Simulation summary

- Mo2SeTe3 in P3m1, +2% uniaxial strain along [0001], other dimensions held: HSE06@PBE calculated smallest direct gap 1.242 eV